Computed values

Calculations on In5GaP5As (P3m1) with PET-OMat-S (machine-learned potential) yield a lowest zone-centre optic mode frequency (negative when imaginary) of 32.42 cm^-1.

Calculations on ordered GaP0.6Sb0.4 (R3m) (+1.6% [11-20] uniaxial strain) with GGA-PBEsol yield a lowest zone-centre optic mode frequency (negative when imaginary) of 35.52 cm^-1.

Calculations on CuIn4Sb4S (R3m) with r2SCAN meta-GGA yield a lowest zone-centre optic mode frequency (negative when imaginary) of -98.86 cm^-1.

With HSE06+D3, we obtain for CClN (Pmmn) (at 3 GPa) a lowest zone-centre optic mode frequency (negative when imaginary) of 87.48 cm^-1.

Calculations on cadmium germanium phosphide chalcopyrite ((110)-plane biaxial strain: -3%) with r2SCAN meta-GGA yield a lowest zone-centre optic mode frequency (negative when imaginary) of 60.62 cm^-1.

Calculations on HfPtZn2 (F-43m) with WC yield a lowest zone-centre optic mode frequency (negative when imaginary) of 124.2 cm^-1.

With r2SCAN meta-GGA, we obtain for Cs2GeP2 (Ibam) ((100)-plane biaxial strain: -1.2%) a lowest zone-centre optic mode frequency (negative when imaginary) of 40.25 cm^-1.

Calculations on InGaN2 (R-3m) (at 3 GPa) with r2SCAN meta-GGA (remark: doubtful: the pseudopotential, basis or grid may have caused an error) yield a lowest zone-centre optic mode frequency (negative when imaginary) of 146.3 cm^-1.

Calculations on Pd4Se (P-421c) ((001)-plane biaxial strain: -3%) with GGA-PBEsol yield a lowest zone-centre optic mode frequency (negative when imaginary) of 69.62 cm^-1.

With r2SCAN meta-GGA, we obtain for GeSiS2Se2 (C2) a lowest zone-centre optic mode frequency (negative when imaginary) of 65.16 cm^-1, a mean κ_lat (T = 300 K) of 6.204 W/m-K and an average κL at 300 K (isotopically pure) of 6.422 W/m-K.

Calculations on Mg3Y6Cu2Ni (Cmmm) ((010)-plane biaxial strain: +1%) with PET-OMat-S (machine-learned potential) yield a lowest zone-centre optic mode frequency (negative when imaginary) of 63.01 cm^-1.

With PET-OMat-S (machine-learned potential), we obtain for Ba2TlTaO6 (Fm-3m) (-1.6% [001] uniaxial strain) a lowest zone-centre optic mode frequency (negative when imaginary) of -98.82 cm^-1.

Calculations on LuCuSe2 (R-3m) with DFT-LDA yield a lowest zone-centre optic mode frequency (negative when imaginary) of 56.92 cm^-1.

With GGA-PBEsol, we obtain for In5AlAs6 (P3m1) (uniaxial [1-100] strain of -2.25%, laterally clamped) a lowest zone-centre optic mode frequency (negative when imaginary) of 27.00 cm^-1.

With GGA-PBEsol, we obtain for RbK5P2 (P3m1) (-0.75% biaxial strain in the (0001) plane) a lowest zone-centre optic mode frequency (negative when imaginary) of 52.31 cm^-1.

With r2SCAN meta-GGA, we obtain for NaAl2S3I (Cm) a lowest zone-centre optic mode frequency (negative when imaginary) of 38.95 cm^-1, a one-third of the trace of the high-frequency dielectric tensor of 3.700 and a direction-averaged n(0) of 1.924.